First-principles data

Ca₂MgSbBi (Cmc2₁) | r2SCAN+D4 | volume: 30 Å³/atom